Calculated properties

r²SCAN predicts that orthorhombic SnSi5C6 (#21) has a CBM effective mass of 0.32 m_e.
TPSS gives tetragonal PtPd3Nb2Ti6 (#107) (remark: doubtful: it includes the strain energy of another functional's geometry) an excess enthalpy over a mechanical mixture of P4/mmm Ti3NbPd2 and P4/mmm Ti3NbPt2 of -7.222 meV atom⁻¹.
PBEsol gives hexagonal Al3CoIr2Ti3 (#189) a total magnetic moment per atom of 0.0 μ_B/atom.
vdW-DF3-opt2 gives Cs2HgGeCl6 (Fm-3m) a V/N of 29 Å^3/atom.